When the (112̄0) TiTaCN surface (R3m) (slab thickness = 9.2 Å) is calculated with DFT (PBE) (remark: doubtful: it includes the strain energy of another functional's geometry), the γ_surf is 2.96 J m⁻².
We ran DFT (r2SCAN) on the Sb_Cd defect in zinc blende cadmium telluride (F4̄3m) (1-in-16 replacement) and found that its net μ_spin per cell is 0.926 μ_B and its highest spin moment of any atom is 0.215 μ_B.
When a sheet of aluminium oxychloride (Pmmn) (3-layer-thick film) is calculated with PBE+D3(BJ), the energy of cleavage is 0.24 J m⁻².
When the (001) surface of ZrSi2 (Cmcm) (5.5 Å film) is calculated with DFT (r2SCAN), the work function Φ is 4.32 eV. Experimentally, ZrSi2 (Cmcm) has a work function of 4.1 eV.